Calculated properties

Q: What does r²SCAN+rVV10 give for the band of the bend of SiH bonded to Cl and two Si (mixed with the wag of SiH2 bonded to two Si; the lower in wavenumber of 2 such; one mode per cell) at the reacting site before the step Cl* + H* → HCl(g) (with both atoms from the first of two neighbouring top atoms that aren't dimerised (SiH-Cl and SiH-H); each site atom also has an outer H) on otherwise H-passivated Si(001)-(2×1) surface (cell covering 2.4 square nanometres) (remark: not checked against measurements; this method's intensities are noisy on Si and Ge, and weak ones by twofold or more)?
A: The infrared intensity (per cell, field normal to the surface) is 0.0 km/mol.

Q: What does r²SCAN+rVV10 give for the band of the O-H stretch of hydrogen-bonded OH bonded to Si (the higher in wavenumber of 2 such; one mode per cell) at the reacting site after the step O-H* + Hf(OMe)4 → O-Hf(OMe)3* + MeOH on hydroxylated α-cristobalite SiO2(101) (single silanols, 4.9 OH/nm²) (cell covering 1.6 square nanometres) (remark: not checked against measurements; the product may have lower forms)?
A: The infrared intensity (per cell, field normal to the surface) is 320 km/mol.